Calculated properties

SevenNet-l3i5 (machine-learned potential) gives NaIn2Br3 [C2/c] (C2 order with 56% unlike pairs) a bulk modulus K of 12 GPa. DFT (LDA) predicts that a nanosheet of ordered SnSe0.5Te0.5 (-1% biaxial strain in its plane) has an E_vac − E_CBM of 3.7 eV.